First-principles data

PBEsol run on B2 LiCl finished: mean high-frequency relative permittivity = 3.221, n_avg (long-wavelength limit, mean over directions) = 1.795, refractive index difference ne − no = 0.000 [observed: LiCl (NaCl type, Fm-3m): refractive index 1.662 (at 589 nm, 291 K); LiCl (phase not stated): electronic permittivity 2.68 (squared refractive index extrapolated from visible to infinite wavelength)]
AK13 run on ordered Ba0.5Sr0.5Ca2PBi [I4mm] finished: mean high-frequency relative permittivity = 6.575, n_avg (long-wavelength limit, mean over directions) = 2.564
PBEsol run on SnHgSe2 [I-42d] (remark: doubtful) finished: mean high-frequency relative permittivity = 12.99, n_avg (long-wavelength limit, mean over directions) = 3.604
PBEsol run on CsIn4I5 [R-3m] (remark: doubtful) finished: mean high-frequency relative permittivity = 6.480, n_avg (long-wavelength limit, mean over directions) = 2.546
PBEsol run on TlBr2I [P6_3/mmc] finished: mean high-frequency relative permittivity = 3.990, n_avg (long-wavelength limit, mean over directions) = 1.998
PBEsol run on Cs2NaYbI6 [Fm-3m] finished: mean high-frequency relative permittivity = 3.716, n_avg (long-wavelength limit, mean over directions) = 1.928, refractive index difference ne − no = 0.000
SOGGA run on KBaBi [F-43m] (remark: doubtful) finished: mean high-frequency relative permittivity = 6.990, n_avg (long-wavelength limit, mean over directions) = 2.644
PBEsol run on Cs2CuAuI6 [I4/mmm] (remark: doubtful) finished: mean high-frequency relative permittivity = 11.48, n_avg (long-wavelength limit, mean over directions) = 3.388
PBEsol run on SrPdAs2O6 [R3m] (remark: doubtful) finished: mean high-frequency relative permittivity = 5.009, n_avg (long-wavelength limit, mean over directions) = 2.238
PBEsol run on ZrTiO4 [P-421m], +2% uniaxial strain along [001] finished: mean high-frequency relative permittivity = 6.462, n_avg (long-wavelength limit, mean over directions) = 2.542, refractive index difference ne − no = 0.137 [observed: ZrTiO4 (Pbcn): refractive index 2.2 (film, at 500 nm)]
PBEsol run on TlVN2 [Fd-3m] (remark: doubtful) finished: mean high-frequency relative permittivity = 21.00, n_avg (long-wavelength limit, mean over directions) = 4.582
PBEsol run on ordered Sc0.75In0.25N [Pm-3m], -1% biaxial strain in the (001) plane (remark: doubtful) finished: mean high-frequency relative permittivity = 12.75, n_avg (long-wavelength limit, mean over directions) = 3.571
LDA run on ordered TaPtAl0.5In0.5 [P-4m2] (remark: doubtful) finished: mean high-frequency relative permittivity = 22.39, n_avg (long-wavelength limit, mean over directions) = 4.731
r2SCAN+D3(BJ) run on YInAl2O6 [Cm] finished: mean high-frequency relative permittivity = 3.698, n_avg (long-wavelength limit, mean over directions) = 1.923
PBEsol run on CaGa2Se2Te2 [Cccm] (remark: doubtful) finished: mean high-frequency relative permittivity = 9.275, n_avg (long-wavelength limit, mean over directions) = 3.045
PBEsol run on AsGaCl6 [R-3] finished: mean high-frequency relative permittivity = 5.654, n_avg (long-wavelength limit, mean over directions) = 2.378, refractive index difference ne − no = 0.101
r2SCAN run on Sn3N4 [Pnma] (remark: doubtful) finished: mean high-frequency relative permittivity = 8.583, n_avg (long-wavelength limit, mean over directions) = 2.930
PBEsol run on Ga2AlAsN2 [C2221] (remark: doubtful) finished: mean high-frequency relative permittivity = 9.092, n_avg (long-wavelength limit, mean over directions) = 3.015
PBEsol run on Ga4Al2As3P3 [P3m1] (remark: doubtful) finished: mean high-frequency relative permittivity = 11.07, n_avg (long-wavelength limit, mean over directions) = 3.327
PBEsol run on RbSrSb [P63/mmc] (remark: doubtful) finished: mean high-frequency relative permittivity = 9.002, n_avg (long-wavelength limit, mean over directions) = 3.000
PBEsol run on LiH3N3C3Se3Cl [R3m] (remark: doubtful) finished: mean high-frequency relative permittivity = 4.252, n_avg (long-wavelength limit, mean over directions) = 2.062
PBEsol run on CaC2-III [C2/m] finished: mean high-frequency relative permittivity = 4.084, n_avg (long-wavelength limit, mean over directions) = 2.021 [observed: CaC2 (tetragonal, I4/mmm): refractive index 1.75 (at 589 nm, single value)]
PBEsol run on SrPdBi2O6 [R3] (remark: doubtful) finished: mean high-frequency relative permittivity = 8.079, n_avg (long-wavelength limit, mean over directions) = 2.842
PBEsol run on SrAg2S2 [P-3m1] (remark: doubtful) finished: mean high-frequency relative permittivity = 7.870, n_avg (long-wavelength limit, mean over directions) = 2.805